Simulation summary

Compound  Space group  Theory  Result
Mg5Au2Ga  Pbam  r2SCAN  interband ε2 at 0.5 eV 143; interband ε2 at 0.75 eV 102; interband ε2 at 1 eV 77; interband ε2 at 1.25 eV 57; interband ε2 at 1.5 eV 34; interband ε2 at 2 eV 20
Nb5Ge2Sb  I4/mcm  r2SCAN  compression modulus 183 GPa
Na4LiIO6  C2/m  r2SCAN  average Bader charge of Na 0.87 e; average Bader charge of Li 0.91 e; average Bader charge of I 3.57 e; average Bader charge of O -1.33 e
half-Heusler ZrIrAs  F-43m  HSE06  calculated electronic band gap 1.06 eV
YAg6Al4  P-6m2  r2SCAN  shortest Ag–Al distance 2.56 Å; shortest Y–Al distance 3.31 Å
YbPb  P4/mmm  r2SCAN  C_abs/V of a small sphere in water (400–700 nm) 22 μm²/μm³; C_abs/V of a small sphere in water (700–1350 nm) 4.4 μm²/μm³
Rb3BaPu2O9  Cm  r²SCAN+U  calculated smallest valence-to-conduction band separation at the same k-point 1.20 eV; calculated energy gap including spin-orbit interaction 0.91 eV
Co2Sc2O7  I4_1/a  r²SCAN+U  electron density-of-states effective mass 1.0 m_0; CB effective density of states at room temperature 2.7e+19 cm^-3; energy of the next same-spin conduction band above the lowest conduction band 0.09 eV; mh* 3.1 m_0; hole density-of-states effective mass 4.9 m_0; valence-band effective DOS at room temperature 2.7e+20 cm^-3